Calculations on single Ir atom on freestanding GaS monolayer with one S vacancy in the top S layer (deposited from above, final relaxed position, 63 atoms in the periodic sheet) with HSE06+rVV10 on r²SCAN+rVV10 geometries yield a highest filled level relative to the vacuum (on the atom's side) of -6.68 eV and a lowest empty level relative to the vacuum (on the atom's side) of -5.13 eV.
Calculations on one Ga atom on free-standing monolayer 1H-MoS2 with one Mo vacancy (where it lands, in a periodic sheet of 80 atoms) with r²SCAN+rVV10 yield a highest filled level relative to the vacuum (on the atom's side) of -5.97 eV and a lowest empty level relative to the vacuum (on the atom's side) of -5.35 eV.
With r²SCAN+rVV10, we obtain for single vanadium adatom on suspended monolayer WSe2 (1H polytype) without defects (adsorption geometry, 81-atom sheet under periodic boundary conditions) a highest filled level relative to the vacuum (on the atom's side) of -4.01 eV and a lowest empty level relative to the vacuum (on the atom's side) of -3.36 eV.
With HSE06+rVV10 on r²SCAN+rVV10 geometries, we obtain for isolated Ru atom on defective free-standing ML 1H-MoS2 (one V_S, upper S sublayer) (deposited from above, final relaxed position, 80 atoms in the periodic sheet) a highest filled level relative to the vacuum (on the atom's side) of -5.97 eV and a lowest empty level relative to the vacuum (on the atom's side) of -4.16 eV.
Calculations on single Nb atom on defective monolayer h-BN (free-standing, single B vacancy) (adsorption geometry, 71-atom sheet under periodic boundary conditions) with r²SCAN+rVV10 yield a highest filled level relative to the vacuum (on the atom's side) of -3.64 eV and a lowest empty level relative to the vacuum (on the atom's side) of -2.88 eV.
With r²SCAN+rVV10, we obtain for single Cu atom on freestanding pristine monolayer InSe (adsorption geometry, 64-atom sheet under periodic boundary conditions) (remark: the spin state depends on the k-mesh) a highest filled level relative to the vacuum (on the atom's side) of -4.29 eV and a lowest empty level relative to the vacuum (on the atom's side) of -4.22 eV.
With r²SCAN+rVV10, we obtain for single gallium adatom on suspended monolayer WS2 (1H polytype) without defects (adsorption geometry, 81-atom sheet under periodic boundary conditions) (remark: the spin state depends on the k-mesh) a highest filled level relative to the vacuum (on the atom's side) of -3.73 eV and a lowest empty level relative to the vacuum (on the atom's side) of -3.66 eV.
With r²SCAN+rVV10, we obtain for single V atom on freestanding InSe monolayer with one Se vacancy in the top Se layer (deposited from above, final relaxed position, 63 atoms in the periodic sheet) a highest filled level relative to the vacuum (on the atom's side) of -5.14 eV and a lowest empty level relative to the vacuum (on the atom's side) of -4.36 eV.
With r²SCAN+rVV10, we obtain for one Sb atom on free-standing monolayer 1H-WS2 with two S vacancies, one in each face and as close as they can be (where it lands, in a periodic sheet of 79 atoms) a highest filled level relative to the vacuum (on the atom's side) of -5.69 eV and a lowest empty level relative to the vacuum (on the atom's side) of -5.34 eV.
With r²SCAN+rVV10, we obtain for one Na atom on free-standing monolayer h-BN with a four-atom hole (one N and its three neighbours) whose 6 rim atoms are replaced by O (where it lands, in a periodic sheet of 68 atoms) a highest filled level relative to the vacuum (on the atom's side) of -1.95 eV and a lowest empty level relative to the vacuum (on the atom's side) of -1.54 eV.
Calculations on one Al atom on free-standing monolayer h-BN with a six-atom hole (one ring) whose 6 rim atoms each carry one H (adsorption geometry, 72-atom sheet under periodic boundary conditions) with r²SCAN+rVV10 yield a highest filled level relative to the vacuum (on the atom's side) of -3.85 eV and a lowest empty level relative to the vacuum (on the atom's side) of -2.42 eV.
Calculations on one W adatom on free-standing monolayer h-BN with a four-atom hole (one N and its three neighbours) whose 6 rim atoms are replaced by O (adsorption geometry, 68-atom sheet under periodic boundary conditions) with r²SCAN+rVV10 yield a highest filled level relative to the vacuum (on the atom's side) of -3.33 eV and a lowest empty level relative to the vacuum (on the atom's side) of -1.43 eV.
With HSE06+rVV10 on r²SCAN+rVV10 geometries, we obtain for one Sc atom on free-standing pristine monolayer 1T-PtS2 (where it lands, in a periodic sheet of 48 atoms) a highest filled level relative to the vacuum (on the atom's side) of -5.64 eV and a lowest empty level relative to the vacuum (on the atom's side) of -4.56 eV.
With r²SCAN+rVV10, we obtain for one Hf atom on free-standing monolayer h-BN with a four-atom hole (one N and its three neighbours) whose 6 rim atoms each carry one H (where it lands, in a periodic sheet of 74 atoms) a highest filled level relative to the vacuum (on the atom's side) of -3.83 eV and a lowest empty level relative to the vacuum (on the atom's side) of -2.37 eV.
Calculations on lone Bi atom on a substrate-free pristine 1T-HfSe2 single layer (adsorption geometry, 48-atom sheet under periodic boundary conditions) with r²SCAN+rVV10 (remark: the spin state depends on the k-mesh) yield a highest filled level relative to the vacuum (on the atom's side) of -4.57 eV and a lowest empty level relative to the vacuum (on the atom's side) of -4.43 eV.
Calculations on Ru single atom on suspended monolayer h-BN containing a four-atom vacancy cluster (B + 3 nearest neighbours) (adsorption geometry, 68-atom sheet under periodic boundary conditions) with HSE06+rVV10 on r²SCAN+rVV10 geometries yield a highest filled level relative to the vacuum (on the atom's side) of -5.04 eV and a lowest empty level relative to the vacuum (on the atom's side) of -2.49 eV.
Calculations on lone Pt atom on a substrate-free pristine 1T-PtSe2 single layer (adsorption geometry, 48-atom sheet under periodic boundary conditions) with r²SCAN+rVV10 yield a highest filled level relative to the vacuum (on the atom's side) of -5.60 eV and a lowest empty level relative to the vacuum (on the atom's side) of -4.65 eV.
Calculations on one Sb atom on free-standing monolayer 1H-MoS2 with one S vacancy in the upper face (where it lands from above, in a periodic sheet of 80 atoms) with r²SCAN+rVV10 yield a highest filled level relative to the vacuum (on the atom's side) of -5.95 eV and a lowest empty level relative to the vacuum (on the atom's side) of -5.64 eV.
Calculations on one Ir atom on free-standing monolayer h-BN with a six-atom hole (one ring) (where it lands, in a periodic sheet of 66 atoms) with r²SCAN+rVV10 yield a highest filled level relative to the vacuum (on the atom's side) of -4.92 eV and a lowest empty level relative to the vacuum (on the atom's side) of -3.48 eV.
With r²SCAN+rVV10, we obtain for one V atom on suspended single-layer 1H-MoS2 with a vacancy cluster of one Mo plus its six nearest-neighbour S atoms (adsorption geometry, 74-atom sheet under periodic boundary conditions) a highest filled level relative to the vacuum (on the atom's side) of -5.88 eV and a lowest empty level relative to the vacuum (on the atom's side) of -5.58 eV.
Calculations on Cs/1H-MoS2 free-standing monolayer with a four-S vacancy cluster made of two adjacent empty columns (one Cs atom) (adsorption geometry, 77-atom sheet under periodic boundary conditions) with HSE06+rVV10 on r²SCAN+rVV10 geometries yield a highest filled level relative to the vacuum (on the atom's side) of -5.08 eV and a lowest empty level relative to the vacuum (on the atom's side) of -3.89 eV.
Calculations on Cu adatom on freestanding pristine h-BN monolayer, biaxially stretched by 6% (adsorption geometry, 72-atom sheet under periodic boundary conditions) with r²SCAN+rVV10 yield a highest filled level relative to the vacuum (on the atom's side) of -4.16 eV and a lowest empty level relative to the vacuum (on the atom's side) of -2.58 eV.
Calculations on one W adatom on free-standing monolayer 1H-MoS2 with a 21.8° pentagon-heptagon tilt boundary containing Mo-Mo bonds (adsorption geometry, 120-atom sheet under periodic boundary conditions) with HSE06+rVV10 on r²SCAN+rVV10 geometries (remark: the cell has a second, opposite boundary) yield a highest filled level relative to the vacuum (on the atom's side) of -5.70 eV and a lowest empty level relative to the vacuum (on the atom's side) of -5.01 eV.
With r²SCAN+rVV10, we obtain for one K atom on free-standing monolayer 1H-MoS2 with O in place of one S of the upper face (where it lands from above, in a periodic sheet of 81 atoms) (remark: the spin state depends on the k-mesh) a highest filled level relative to the vacuum (on the atom's side) of -3.71 eV and a lowest empty level relative to the vacuum (on the atom's side) of -3.64 eV.
Calculations on single zirconium adatom on suspended monolayer MoSe2 (1H polytype) without defects (adsorption geometry, 81-atom sheet under periodic boundary conditions) with HSE06+rVV10 on r²SCAN+rVV10 geometries yield a highest filled level relative to the vacuum (on the atom's side) of -4.02 eV and a lowest empty level relative to the vacuum (on the atom's side) of -3.43 eV.
With r²SCAN+rVV10, we obtain for one Zn atom on a free-standing trigonal-prismatic (1H) WSe2 monolayer lacking one Se atom in the upper face and the Se atom directly beneath it (adsorption geometry, 79-atom sheet under periodic boundary conditions) a highest filled level relative to the vacuum (on the atom's side) of -4.79 eV and a lowest empty level relative to the vacuum (on the atom's side) of -4.29 eV.
Calculations on Ru single atom + V_S(top) + V_S(bottom), nearest pair, in free-standing 1T-PtS2 monolayer (adsorption geometry, 46-atom sheet under periodic boundary conditions) with r²SCAN+rVV10 yield a highest filled level relative to the vacuum (on the atom's side) of -5.53 eV and a lowest empty level relative to the vacuum (on the atom's side) of -4.83 eV.
With HSE06+rVV10 on r²SCAN+rVV10 geometries, we obtain for an isolated Cu atom on suspended defect-free single-layer 2H-MoS2, strained 2% biaxially in tension (adsorption geometry, 81-atom sheet under periodic boundary conditions) (remark: the spin state depends on the k-mesh) a highest filled level relative to the vacuum (on the atom's side) of -4.71 eV and a lowest empty level relative to the vacuum (on the atom's side) of -4.39 eV.
With HSE06+rVV10 on r²SCAN+rVV10 geometries, we obtain for one Cd atom on unsupported monolayer h-BN with a hole formed by removing one N and its three neighbours, its 6 rim atoms each bonded to one H (adsorption geometry, 74-atom sheet under periodic boundary conditions) a highest filled level relative to the vacuum (on the atom's side) of -6.08 eV and a lowest empty level relative to the vacuum (on the atom's side) of -1.49 eV.
Calculations on one Pb atom on free-standing monolayer h-BN with a single B vacancy (where it lands, in a periodic sheet of 71 atoms) with HSE06+rVV10 on r²SCAN+rVV10 geometries yield a highest filled level relative to the vacuum (on the atom's side) of -5.86 eV and a lowest empty level relative to the vacuum (on the atom's side) of -4.77 eV.
With r²SCAN+rVV10, we obtain for free-standing monolayer h-BN with a 21.8° tilt boundary of pentagons and heptagons, with N-N bonds (periodic sheet model, 96 atoms per supercell) (remark: the cell has a second, opposite boundary) a highest filled level relative to the vacuum (upper face) of -5.38 eV and a lowest empty level relative to the vacuum (upper face) of -2.06 eV.
Calculations on Mg single atom + V_S(top) + V_S(bottom), nearest pair, in free-standing 1T-SnS2 monolayer (adsorption geometry, 46-atom sheet under periodic boundary conditions) with r²SCAN+rVV10 yield a highest filled level relative to the vacuum (on the atom's side) of -5.74 eV and a lowest empty level relative to the vacuum (on the atom's side) of -4.65 eV.